First-principles data

DFT (PBEsol) predicts that In5N4As (space group I-4m2) has an average volume per atom of 17.6 Å³ per atom.